Simulation summary

SiO2(101) (α-cristobalite, single SiOH: 4.9 nm⁻²), O atom (in CHCoO2; bonded to C and Co; one of 2 alike) of the adsorbed product of the step O-Co(C5H5)* + HCOOH → O-Co(O2CH)* + CpH (earlier: CoCp2 binds at O-H and loses Cp as CpH), coverage 0.61 per nm²; PBEsol ΔSCF on r²SCAN+rVV10 geometries (remark: its lab check passed, but had no case like this; the product may have lower forms); O 1s binding energy (referenced to the vacuum level of the adsorbate-free surface, calibrated to one measured line) 538.13 eV; ΔBE(O 1s) vs. the substrate peak 0.19 eV
hydroxylated m-HfO2(-111) with 2.3 terminal OH, 2.3 bridging OH and 2.3 H2O per nm², O atom (in C5H7O2; bonded to C, and to Hf of the surface) of reacted acetylacetone (enol) (split into C5H7O2 (on Hf) and H (on O)), coverage 0.76 per nm²; PBEsol ΔSCF on r²SCAN+rVV10 geometries (remark: its lab check passed, but had no case like this; other products may be lower); O 1s binding energy (referenced to the vacuum level of the adsorbate-free surface, calibrated to one measured line) 536.45 eV; ΔBE(O 1s) vs. the substrate peak 1.56 eV